Calculated properties

1. Pt$_{2}$Ga$_{3}$ (P$\bar{3}$m1), -0.75% biaxial strain in the (0001) plane: GGA-PBEsol bulk resistivity at room temperature 15.3 μΩ cm
2. ordered Mg$_{0.5}$Zn$_{0.5}$O (R3m): r²SCAN E$_{form}$ -2.28 eV atom⁻¹
3. cubic Mg$_{2}$Si, +1.5% uniaxial strain along [001]: PW91 computed band-gap energy 0.20 eV; vs observed: unstrained Mg2Si (Fm-3m): band gap 0.8 eV (approximate value)
4. BAl$_{2}$P$_{2}$As (I$\bar{4}$m2): SCAN harmonic average of the effective mass of holes over crystal directions 0.306 m0, VRH shear modulus G 62.23 GPa, Hill-averaged Young's modulus 154.7 GPa, C11 188.2 GPa, C12 32.24 GPa